formula  case  functional  remark  vacuum-referenced LUMO level of the slab after the step and desorption of any gaseous product [eV]
Si(100)-(2×1) with a monolayer of hydrogen (one H on every dimerized Si)  reaction Si-H* + TaCl5 → Si-TaCl4* + HCl (ligand exchange on a hydrogen-ended surface), periodic cell with a 1.18 nm² cross section  HSE06-D3(BJ)//r²SCAN+rVV10  its k-points omit Γ, so the gap may be too wide  -3.80